| Formula | System | Functional | Remark | Energy relative to AbA BcA stacking [meV per unit cell] | Interlayer spacing between the facing atomic planes [Å] | Electrostatic potential step (vacuum above minus below) [mV] |
|---|---|---|---|---|---|---|
| bilayer of PtSSe (Se-Pt-S from the bottom) on H-MoTe2 with its upper layer shifted 1/6 of the cell's long diagonal from AbA AbC stacking | sites lettered from the bottom, anions in capitals, strained to a common lattice, AbA BcA is at 1/3 | r2SCAN+rVV10 | not checked against measurements | 55.60 | 3.765 | -818.8 |